{"formula": "BaZn", "sg": "Pm-3m", "xc": "r²SCAN", "energy of formation [eV per atom]": -0.16}
{"formula": "Mg6AuGa2", "sg": "P-62c", "xc": "r²SCAN", "share of sunlight that a flat surface absorbs [%]": 24, "plasmonic quality −ε1/ε2 at 300 nm": 2.32, "reflectance at 300 nm [%]": 78, "transmittance of daylight through a film 10 nm thick [%]": 15, "contrast of the reflectance between polarisations at 300 nm [points]": 3, "ratio of the second-greatest to the greatest of the three principal plasma energies": 1}